Simulation summary

At the RPBE on r²SCAN+rVV10 geometries level, one Pb atom on free-standing graphene with a six-atom hole (one ring) whose 6 rim atoms each carry one H (remark: the same calculation in r2SCAN+rVV10 missed its lab check) shows an E_b at the lowest-energy site, relative to the free atom (positive = bound) of 0.53 eV, an E_TS − E_free atom for penetration through the sheet of 1.43 eV, an energy of the most strongly bound site measured from the adatom state on the pristine sheet of -0.56 eV and a relative energy of the pass-through transition state (zero: adatom on pristine sheet) of 1.41 eV. At the DD-r²SCAN level, Mg on Ti's site next to N on O's site in anatase TiO2 (I41/amd) (in its lowest form at each charge) (remark: the pair may not be bound; not checked against measurements) shows a relaxation volume for q = -3, E_F at the VBM of 6.4 Å³, a relaxation volume of the defect with charge -3, electron chemical potential at the CBM of 7.2 Å³, a rate of change of the formation energy with equibiaxial tensile strain in (001), charge -3, Fermi level at the top of the valence band of -281 meV/%, a minimum ∂E_form/∂ε over orientations, uniaxial tension along [100] with lateral relaxation, charge state -3, Fermi level at E_v of -132 meV/% and a max ∂E_form/∂ε for [100] uniaxial stress, tension positive, maximum taken over orientations, charge state q = -3, ε_F = VBM of -93 meV/%. At the HSE06 on r²SCAN geometries level, an O atom (bonded to 3 In and 1 Zn; 2.95 Å from the defect) at interstitial H (charge -1; as H on metal; nearest metals In at 1.8 Å, Zn at 2.3 Å, Zn at 2.7 Å, Zn at 2.9 Å and Zn at 3.0 Å) in amorphous In-Zn-O with In:Zn = 1:1 (remark: such values missed their lab check; a learned potential made the glass; usually not the lowest form at this charge; includes a lasting rearrangement of the glass) shows an oxygen-17 quadrupolar coupling C_Q of 3.47 MHz. At the binary-encounter-Bethe (BEB) theory on Hartree-Fock orbitals with an ωB97M-V threshold level, gaseous MoCp(allyl)(CO)2 (name: (allyl)dicarbonyl(cyclopentadienyl)molybdenum) (remark: not checked against measurements; Hartree-Fock's electronic state may differ from DFT's) shows a peak electron-impact total ionization cross section (TICS) of 28.1 Å² and an energy of the electron-impact ionisation cross-section maximum of 78 eV.